When Ta(NtBu)(NEt2)3 adsorbed on bare MgO(100) (coverage 0.57 per nm², intact) is calculated with r2SCAN+rVV10, the Bader charge on the adsorbate (net, positive for electron loss) is -0.14 e and the adsorption-induced change in vacuum level, ΔE_vac is -0.28 eV.

When the cleavage of the Si–O bond by aqueous NH2O⁻ in the Si(OH)3-OSiH3 cluster model of SiO2 (3 further explicit waters, etchant at 1 mol/L, associative path) is calculated with LC-ωPBE-D3(BJ)/SMD//B3LYP-D4 (remark: this method missed its lab check; the change with temperature is unreliable), the log10 k (Eyring, per bond, k in s⁻¹, 80 °C, 1 M etchant) is 3.4.

We ran rev-vdW-DF2 on a 5-layer stack of MoS2 in AbA CaC AbA BcB CbC stacking (sites lettered from the bottom, anions in capitals) (remark: not checked against measurements) and found that its lattice constant set equal to that of the freestanding monolayer is 3.163 Å, its binding energy per pair of adjacent layers is 22.69 meV/Å^2, its change in electrostatic potential from the bottom vacuum to the top vacuum is -63.3 mV and its out-of-plane 2D polarization (positive upward) is -0.560 pC/m.

When a Si dangling bond (backed by two N and one O) near the interface of SiO2 on Si3N4 (0.7 Å into the amorphous Si3N4 from interface 2, total charge 0, reaction: Si-H → bare Si + H on a nearby anion) is calculated with RPBE (remark: one path at one site in one model; more than one step, with one saddle converged; not checked against measurements), the ETS − EIS is 2.04 eV and the ETS − EFS is 1.67 eV.

We ran ωB97X-D3(BJ) on gaseous Se(NMe2) (name: (dimethylamido)selenium) and found that its ZPVE is 2.243 eV.

We ran HSE06+rVV10 on r2SCAN+rVV10 geometries on one Ti atom on suspended single-layer 1H-WS2 with a pair of neighbouring V_S in the upper face (where it lands from above, in a periodic sheet of 79 atoms) and found that its ε_HOMO relative to E_vac on the atom's side is -5.73 eV and its LUMO level, with the atom-side vacuum level as zero is -4.12 eV.

When the gas-phase dissociative ionization e⁻ + NiMe2 → NiMe⁺ + CH3 + 2 e⁻ is calculated with B2GP-PLYP-D3(BJ)//ωB97X-D3(BJ) (remark: not checked against measurements; a ground state's spin is unsure), the minimum energy thermochemically required for the reaction at 0 K is 9.77 eV.

We ran HISS on the H_i–O_i center in IGZO in No. 10 (with its cations ordered, net spin 0 μB at charge +1 and 1 μB at charge 0, in a metastable form at charge +1) (remark: a lower electronic state was found; one charge is never the lowest (negative U); such values missed their lab check) and found that its Franck–Condon energy EFC in final charge state +1, from the ground-state geometry of initial charge state 0 is 3.89 eV.